Calculated properties

| formula | space group | system | functional | result |
|---|---|---|---|---|
| lithium metagermanate | Cmc2_1 | ion: Li, by: vacancy | the learned potential PET-MAD (on structures that it relaxed and DFT didn't) | MLIP energy barrier for lithium migration via the vacancy mechanism 0.34 eV; Li vacancy migration barrier for 3D diffusion (machine-learning potential) 1.08 eV |
| lithium thiogallate | I-42d | ion: Li, by: vacancy | the learned potential PET-MAD (on structures that it relaxed and DFT didn't) | MLIP energy barrier for lithium migration via the vacancy mechanism 0.44 eV; Li vacancy migration barrier for 3D diffusion (machine-learning potential) 0.44 eV |
| LiCoMnO4 | Imma | ion: Li, by: vacancy | the learned potential PET-OMat (on structures that it relaxed and DFT didn't) | MLIP energy barrier for lithium migration via the vacancy mechanism 0.40 eV; Li vacancy migration barrier for 3D diffusion (machine-learning potential) 0.42 eV |
| Li3VO4 | Pmn21 | ion: Li, by: vacancy | the learned potential PET-MAD (on structures that it relaxed and DFT didn't) | MLIP energy barrier for lithium migration via the vacancy mechanism 0.54 eV; Li vacancy migration barrier for 3D diffusion (machine-learning potential) 0.63 eV |
| NaLi3MoO5 | P-1 | ion: Li, by: vacancy | the learned potential PET-MAD (on structures that it relaxed and DFT didn't) | MLIP energy barrier for lithium migration via the vacancy mechanism 0.67 eV; Li vacancy migration barrier for 3D diffusion (machine-learning potential) 0.86 eV |
| Li3Ti4F18 | R-3 | ion: Li, by: vacancy | the learned potential PET-OMat (on structures that it relaxed and DFT didn't) | MLIP energy barrier for lithium migration via the vacancy mechanism 0.81 eV; Li vacancy migration barrier for 3D diffusion (machine-learning potential) 0.91 eV |
| LiMgAlF6 | P2 | ion: Li, by: vacancy | the learned potential PET-MAD (on structures that it relaxed and DFT didn't) | MLIP energy barrier for lithium migration via the vacancy mechanism 0.53 eV; Li vacancy migration barrier for 3D diffusion (machine-learning potential) 2.36 eV |
| lithium thioantimonate | R3c | ion: Li, by: vacancy, directions: 1 | a learned potential (on structures that it relaxed and DFT didn't) | MLIP energy barrier for lithium migration via the vacancy mechanism 0.26 eV |